Simulation summary

With r2SCAN+rVV10, we obtain for one Ne atom in glassy Si4O5N2 (remark: not checked against measurements; a learned potential made the glass) an E_sol (most stable site, vs. free gas, < 0 if bound, median of 5 cells) of -0.16 eV and an E_sol + ΔZPE (lowest-energy site, free-gas reference, negative if bound, median of 5 cells) of -0.15 eV.

With r2SCAN+rVV10, we obtain for one N2 molecule in glassy HfSiO4 (remark: not checked against measurements; a learned potential made the glass) an E_sol (most stable site, vs. free gas, < 0 if bound, median of 5 cells) of -0.34 eV and an E_sol + ΔZPE (lowest-energy site, free-gas reference, negative if bound, median of 5 cells) of -0.31 eV.

Calculations on one HF molecule in amorphous Si28B24N54C8H10 cell representing SiBCN with 8 at.% H with PBE0-D3(BJ) on r2SCAN+rVV10 geometries (remark: not checked against measurements; the glass is a bond-switching model; for the intact gas, which may also react with the glass) yield an E_sol (most stable site, vs. free gas, < 0 if bound, median of 5 cells) of -0.69 eV.

With PBE0-D3(BJ) on r2SCAN+rVV10 geometries, we obtain for one H2 molecule in low-density non-crystalline SiO2 (remark: not checked against measurements; the glass is a bond-switching model) an E_sol (most stable site, vs. free gas, < 0 if bound, median of 5 cells) of -0.14 eV.

With r2SCAN+rVV10, we obtain for one Kr atom in non-crystalline SiO2 with 1 mol of OH per 6 mol of Si (simulation cell Si36O75H6) (remark: not checked against measurements; the glass is a bond-switching model) an E_sol (most stable site, vs. free gas, < 0 if bound, median of 5 cells) of -0.30 eV and an E_sol + ΔZPE (lowest-energy site, free-gas reference, negative if bound, median of 5 cells) of -0.29 eV.

With PBE0-D3(BJ) on r2SCAN+rVV10 geometries, we obtain for one Ar atom in borosilicate glass with four B to 15 Si (modelled as Si30B8O72) (remark: not checked against measurements; the glass is a bond-switching model) an E_sol (most stable site, vs. free gas, < 0 if bound, median of 5 cells) of -0.24 eV.

Calculations on one Ne atom in hydrogenated a-C containing 36 atom % H (C96H54 supercell) with PBE0-D3(BJ) on r2SCAN+rVV10 geometries (remark: not checked against measurements; the glass is a bond-switching model) yield an E_sol (most stable site, vs. free gas, < 0 if bound, median of 5 cells) of -0.09 eV.

Calculations on one Ar atom in amorphous Si40O40N18C10H14 cell representing SiOCN with 11 at.% H with PBE0-D3(BJ) on r2SCAN+rVV10 geometries (remark: not checked against measurements; the glass is a bond-switching model) yield an E_sol (most stable site, vs. free gas, < 0 if bound, median of 5 cells) of -0.27 eV.